Task: estimate the r²SCAN result for Cu$_{2}$Ge$_{4}$Pd$_{2}$Sr$_{3}$ [Immm].
Answer: compression modulus 70 GPa

Task: estimate the HSE result for B$_{4}$Gd$_{2}$O$_{9}$ [P-1].
Answer: computed lowest direct bandgap 7.27 eV

Q: What does r2SCAN+rVV10 give for K3IrCl7 [Cm]?
A: The hole effective mass along [010] is 2.4 m_0 and the hole effective mass along [100] is 4.5 m_0.

Q: What does r²SCAN give for Mg$_{3}$Pd$_{2}$PtY$_{3}$ [P-62m]?
A: The interband ε$_{2}$ at 3 eV is 7.3 and the interband ε$_{2}$ at 5 eV is 5.3.